According to PBEsol, Cu: the Cu(100) surface with 2 Cu and 1 Si added, structure b10859 has an energy referenced to the starting point of -0.73 eV.
At the PBEsol level, HfO2: polar orthorhombic HfO2 with 2 Si added, and 2 Hf and 1 O removed, in charge state +2, structure e3ce49 shows an energy referenced to the starting point of -0.88 eV.
According to PBEsol, Si: silicon with 3 N added, in charge state +1, structure 867891 has an energy referenced to the starting point of -2.80 eV.
According to PBEsol, GaN: the GaN(10−10) surface with 4 Mg added and 3 Ga removed, structure 1b8fa8 has an energy referenced to the starting point of 1.04 eV.